DFT results

NiAs-type FeN; r²SCAN; elastic tensor component C11: 239 GPa; elastic tensor component C12: 3.9 GPa; elastic tensor component C13: -49.2 GPa; elastic tensor component C33: 493 GPa; elastic tensor component C44: 65.6 GPa
C10H14ClNO3 in P2_1; r²SCAN+rVV10; elastic tensor component C11: 18.0 GPa; elastic tensor component C12: 10.4 GPa; elastic tensor component C13: 10.8 GPa; elastic tensor component C22: 22.0 GPa; elastic tensor component C23: 6.6 GPa; elastic tensor component C33: 21.6 GPa